InSc2Y3N6 in C2/m, (100)-oriented surface, t_film = 5.0 Å
functional: HSE12
remark: doubtful: it includes the strain energy of another functional's geometry
surface energy: 3.05 J m-2

PdNi2P in Cmcm, (001) surface, 6.5 Å film
functional: r2SCAN
work function: 4.00 eV

Cs2TaBr6 in P-3m1, (0001) surface, 6.3 Å film
functional: PBEsol
N(E) within ~0.2 eV of EF: 1.133 states/eV per atom

Sn2GaPd9 in I4mm, v_Pd^{0} (site 4 of 6), 24-atom supercell, referenced to the pure elements
functional: MACE-MPA-0 (machine-learned potential)
formation enthalpy: 1.01 eV

TaSr2N3 in C2/c
functional: MACE-MPA-0 (machine-learned potential)
E_form: -1.21 eV atom⁻¹

AlGa6Sb7 in Imm2, In_Ga (site 2 of 3), 1/12 substitution
functional: r2SCAN+D3(BJ)-ATM
substitutional energy: 0.10 eV

V2TiBaO8 in C2/m, neutral vanadium-on-Ti antisite defect, 48-atom supercell
functional: r2SCAN
net spin magnetisation per cell: 1 μB
maximum site-projected spin moment: 0.799 μB

HfAg2BaSe4 in I222, (001)-oriented surface, t_film = 4.2 Å
functional: HSE06
IP: 6.19 eV

InGa4P3As2 in I-4m2, Ge substituting for As, 1 in 6
functional: PBEsol
substitutional energy: 1.07 eV

Ni7Fe2 in P-62m
functional: PBEsol+DMFT
largest persistent d-electron local moment in the paramagnet: 2.362 μB
max. instantaneous d moment: 2.656 μB

Rh2CaGeP in I4mm, (100)-oriented surface, t_film = 10.1 Å
functional: HSE06
remark: doubtful: it includes the strain energy of another functional's geometry
surface energy: 1.36 J m-2

CaPt2In in P63/mmc, (10-10) surface, 11.8 Å film
functional: r2SCAN
N(E) within ~0.2 eV of EF: 0.370 states/eV per atom